Calculated properties

HfCu4Zn [F-43m] by DFT-HSE06 → DOS near E_F (about ±0.2 eV) 0.107 states/eV per atom
MgBa2SO6 [Fm-3m], keeping the Sr2MgSO6 lattice by DFT-PBEsol → softest optical mode frequency at q = 0 (negative if unstable) 167.9 cm^-1, orientationally averaged electronic relative permittivity ε_r,∞ 4.218, direction-averaged n(0) 2.054, optical birefringence (extraordinary minus ordinary) 0.000
CsAsH [C2/m] by DFT-PBEsol → cell volume per atom 27.4 Å³ per atom
AlLaMgO4 [Aem2] by SCAN (remark: doubtful: it includes the strain energy of another functional's geometry) → formation energy per atom -3.25 eV/atom
Ru4Pt5Rh [P4/mmm] by MACE-MPA-0 (machine-learned potential) → elastic stiffness c44 180.1 GPa, Poisson's ratio (Voigt–Reuss–Hill average) 0.294, v_L (polycrystal) 5.326 km s⁻¹, polycrystalline shear wave velocity 2.879 km s⁻¹, θ_D from elastic constants 390.6 K
Ga4NAs3 [Cm], +0.75% shear strain between [010] and [100] by DFT-r2SCAN → DOS near E_F (about ±0.2 eV) 0.029 states/eV per atom, strain-induced change in total energy 0.147 meV per atom, shear stress component 0.321 GPa
GaPt6Ta [P4/mmm] by DFT-PBEsol → calculated E_gap 0.00 eV
Cr3C2 [Cmcm], uniaxial [010] strain of -1.2% by DFT-PBEsol → calculated E_gap 0.00 eV [experimental value: unstrained Cr3C2 (Pnma): band gap 0 eV (metallic, no gap)]
Cu2AuGeTe4 [I-42m] by PET-MAD-S 1.6 (machine-learned potential) → modulus of rigidity (Hill average) 19.96 GPa, VRH-averaged elastic modulus E 53.52 GPa, elastic stiffness c11 70.50 GPa, elastic stiffness c12 50.38 GPa, elastic stiffness c13 47.82 GPa, elastic stiffness c33 70.71 GPa
BaHg2BiSb [P21/m] by DFT-r2SCAN → DOS near E_F (about ±0.2 eV) 0.335 states/eV per atom
Y4AsSb2Se [Imma], Imma ordered phase, 46% dissimilar pairs by DFT (LDA) (remark: doubtful: it includes the strain energy of another functional's geometry) → total energy with respect to the P2/m-ordered phase -0.117 meV per atom
MgCd5Te5S [Cm] by PET-OMat-S+D3(BJ) (machine-learned potential) → modulus of rigidity (Hill average) 21.79 GPa, VRH-averaged elastic modulus E 55.86 GPa, Poisson's ratio (Voigt–Reuss–Hill average) 0.282, v_L (polycrystal) 3.281 km s⁻¹, polycrystalline shear wave velocity 1.809 km s⁻¹, θ_D from elastic constants 202.3 K
PdTiSi [P-62m] by HSEsol (remark: without LO-TO splitting) → highest Γ-point phonon frequency 386 cm^-1
ZrHfBa2Sb4 [P2/m] by SCAN+rVV10 → DOS near E_F (about ±0.2 eV) 0.189 states/eV per atom
Ca4SiGe3 [Cm] by SevenNet-l3i5 (machine-learned potential) → softest optical mode frequency at q = 0 (negative if unstable) 77.50 cm^-1
Pd5Os4 [I4/mmm] by r²SCAN+rVV10 → formation energy per atom 0.23 eV/atom
SbCl5 [P21/c] by HISS → calculated direct band gap 3.613 eV, hole effective mass m_h* harmonically averaged over directions 2.205 m₀
W17O47 [P2/m] by MS-B86bl (remark: doubtful: it includes the strain energy of another functional's geometry) → formation energy per atom -1.91 eV/atom
PtCo4Ir2GeSi4 [I4mm] by DFT-r2SCAN → magnetic moment 0.27 μB/atom
ZnGeAs2 [R3m] by PET-OMAD-S (machine-learned potential) → formation energy per atom -0.08 eV/atom [experimental value: ZnGeAs2 (I-42d): formation enthalpy -73.2 kJ/mol]
VTiS2 [P-3m1] by r²SCAN-L → DOS near E_F (about ±0.4 eV) 0.765 states/eV per atom
NbPt4Se8Te2 [P3m1], +0.8% biaxial strain in the (0001) plane by rVV10 → cell volume per atom 23.4 Å³ per atom
CeCO [C2/m] by DFT-r2SCAN → cell volume per atom 14.8 Å³ per atom
Pd4NiCo [Amm2] by DFT-PBEsol → magnetic moment 0.70 μB/atom